Computed values

r2SCAN shifted to the HSE06 gap gives Na5CuO4 (space group P4/nmm, no. 129) a computed absorption edge offset above E_g of 0.70 eV, an E_onset (direct absorption, α = 10/μm) of 3.07 eV, a coefficient of direct absorption for 589 nm light of 0.00 per μm and an ideal PCE at 0.5 μm absorber thickness (direct transitions only) of 5.5 %.

r2SCAN shifted to the HSE06 gap gives Na6HfF12 (space group P-1, no. 2) a computed absorption edge offset above E_g of 0.00 eV, an E_onset (direct absorption, α = 10/μm) of 2.26 eV, a coefficient of direct absorption for 589 nm light of 0.00 per μm and an ideal PCE at 0.5 μm absorber thickness (direct transitions only) of 17.8 %.